Within HSE06 hybrid DFT, a neutral Cu-site vacancy (V_{Cu}) in Rh₃Cu (C2/m) (32 atoms per supercell) is found to have an electronic density of states near the Fermi level (within about 0.4 eV) of 0.893 states/eV per atom. Within DFT (PBEsol), the Li₂Ba₂ThS₅ (100) surface (C2/m) (12.0 Å thick film) is found to have an EA of 2.93 eV. the Ti₆In₂O (10-10) surface (P-3m1) (5.1 Å thick film) was studied in DFT-LDA, where its work function φ equals 4.28 eV. Within HSE12, Pd₄AuIn₃ (P4/mmm) is found to have an electronic density of states near the Fermi level (within about 0.4 eV) of 0.283 states/eV per atom.